LuPd₃ in Pm-3m
functional: SevenNet-0 (machine-learned potential)
remark: without LO-TO splitting
maximum zone-center phonon frequency (no LO-TO splitting): 150 cm⁻¹

CrFeO3 in R3c
functional: PBE
effective mass of electrons: 5.80 m_0